First-principles data

balanced reaction MoO<sub>2</sub>I<sub>2</sub>(g) + 3 CH<sub>3</sub>CH<sub>2</sub>OH(g) ⟶ Mo(s) + 2 HI(g) + 2 H<sub>2</sub>O(g) + 3 CH<sub>3</sub>CHO(g) / optB88-vdW//rev-vdW-DF2 (remark: this method missed its lab check, putting depositions too far uphill) / electronic contribution to the reaction energy: 3.43 eV / free energy of reaction, ΔG<sub>r</sub>, at 200 °C and a partial pressure of 1 bar for each gas: 0.86 eV / free energy of reaction, ΔG<sub>r</sub>, at 300 °C and a partial pressure of 1 bar for each gas: 0.43 eV / free energy of reaction, ΔG<sub>r</sub>, at 400 °C and a partial pressure of 1 bar for each gas: -0.01 eV
reaction Ru(cymene)(chd)(g) + 16 HCOOH(g) → Ru(s) + 32 CO(g) + 27 H2(g), chd: 1,3-cyclohexadiene, cymene: p-cymene / RPBE//rev-vdW-DF2 (remark: this method missed its lab check, putting depositions too far uphill) / electronic contribution to the reaction energy: 34.47 eV / free energy of reaction, ΔG<sub>r</sub>, at 200 °C and a partial pressure of 1 bar for each gas: -0.51 eV / free energy of reaction, ΔG<sub>r</sub>, at 300 °C and a partial pressure of 1 bar for each gas: -6.33 eV / free energy of reaction, ΔG<sub>r</sub>, at 400 °C and a partial pressure of 1 bar for each gas: -12.19 eV